Crystal & Space group & System & Theory & Remark & Result \\
\hline
CaF2-type uranium dinitride(111) & - & thickness t = 12.1 Å & mTASK & - & ionization energy 5.10 eV \\
CoFe$_9$Mn$_2$ & #187 & Ru atom occupying a Fe lattice site (site 1 of 5), 3.7% Ru doping & r2SCAN & not the ground state & lattice constant a 2.559 Å; lattice constant c 26.13 Å; mean distance from the doped site to its 12 nearest neighbours 2.614 Å; change in volume per atom -1.250 % \\
CdIn$_4$P$_4$S & #160 & - & HISS & - & theoretical widest gap near the Fermi level 1.740 eV; theoretical gap between filled and empty levels 1.740 eV \\
Mg$_{3}$Y$_{3}$PdAuCu & P3 & neutral point defect Au$_\text{i}$, 27 atoms/cell & r2SCAN & - & largest shift of a host atom 2.460 Å \\
S$_4$TeZr & #10 & sheet, layer count 3 & HISS+SOC & - & theoretical smallest direct gap 1.761 eV; hole mass (harmonic mean over directions) 0.175 m_e \\
Pd$_3$Rh & #221 & neutral Rh-on-Pd antisite, supercell of 32 atoms & BEEF-vdW & - & density of states within about 0.4 eV of the Fermi level 1.805 states/eV per atom \\
P$_4$Pd$_4$Zr$_3$ & #71 & S atom occupying a P lattice site (8-fold site), 1/12 substitution & PET-MAD-S 1.6 (machine-learned potential) & - & substitution energy 0.07 eV \\
CoGeZr(100) & #129 & thickness t = 5.7 Å & PBEsol & - & work function 3.89 eV \\
Ni$_3$Sn$_2$Zr$_2$ & #160 & neutral Sn vacancy (7-fold site), 28-atom cell, chemical potentials of the pure elements & r2SCAN+SOC & doubtful: it includes the strain energy of another functional's geometry & formation energy 2.05 eV \\
ordered In$_{0.3}$Ga$_{0.5}$Al$_{0.2}$P$_{0.6}$As$_{0.4}$ & #5 & - & r2SCAN+D3(BJ) & - & electron effective mass 0.12 electron masses \\
AlCuGaLaPt$_4$ & #10 & - & OFR2 & doubtful: it includes the strain energy of another functional's geometry & formation energy -0.82 eV per atom \\
Cu$_9$In$_2$Mg & #12 & neutral C at an interstitial site, supercell of 36 atoms & HSE06 & - & density of states within about 0.4 eV of the Fermi level 0.264 states/eV per atom \\
CaCoO$_5$Te & #15 & - & HSE06 & - & largest spin moment on one atom 2.584 μB \\
BiLiSr(100) & #62 & thickness t = 16.2 Å & MVS & - & electron affinity 2.61 eV \\
Co$_4$Rh(10-11) & #166 & thickness t = 4.4 Å & PBEsol & - & work function 4.76 eV \\
GaN$_5$Sc$_2$Y$_2$ & #166 & neutral N vacancy (next to 6 Y), 30-atom cell, chemical potentials of the pure elements & r2SCAN+rVV10 & - & formation energy 4.39 eV \\
zircon-type scandium vanadate(110) & #141 & thickness t = 12.0 Å & r2SCAN & - & ionization energy 8.07 eV \\
L12 Pd$_3$Ti & - & Ga atom occupying a Ti lattice site, 1/8 substitution & HSE06 & doubtful: it includes the strain energy of another functional's geometry & substitution energy -0.07 eV \\
Ca2NH & Fd-3m & neutral H interstitial, 32-atom cell & HSE06 & - & theoretical widest gap near the Fermi level 2.369 eV; theoretical gap between filled and empty levels 0.000 eV; net spin moment of the cell 1 μB; largest spin moment on one atom 0.189 μB \\
AlPd$_3$Sc$_2$(10-10) & #164 & thickness t = 3.9 Å & r2SCAN+D3(BJ) & - & work function 3.67 eV \\
Si$_2$V$_2$W & - & (100) film, ≈10-Å-thick layer with the outermost V substituted by Mo, indices in the ordered crystal's lattice basis & HSE06 & - & work function 4.70 eV \\
La5AuSn2 & Pbam & (010) surface, 12.8 Å film & HSE06 & - & theoretical band gap 0.00 eV \\
BaAgSb & I41md & (100) surface, 4.7 Å film & GAM & - & ionization energy 2.43 eV \\
monoclinic FeNbO4 & P2/c & neutral Nb interstitial, 24-atom cell & r2SCAN & doubtful: a label or description may not fit the structure that was computed & net spin moment of the cell 15 μB \\